ordered Hf0.5Ti0.5WO4 in Cmmm, no. 65, in the HfZr2TiO8 lattice | LDA | DOS near EF (about ±0.4 eV) 0.502 states/eV per atom
MoRuCu intermetallic in I4mm, no. 107 | PBEsol (remark: doubtful: the cell is unstable against strain in DFT) | elastic stiffness coefficient c11 253.8 GPa | elastic stiffness coefficient c12 297.6 GPa | elastic stiffness coefficient c13 198.6 GPa | elastic stiffness coefficient c33 378.3 GPa | elastic stiffness coefficient c44 133.4 GPa
potassium aluminum sulfide (KAlS2) in R-3m, no. 166 | WC | average volume per atom 20.5 Å³ per atom
Cu2Co2PtNi in P4/mmm, -1% biaxial strain in the (001) plane | r²SCAN | average volume per atom 11.8 Å³ per atom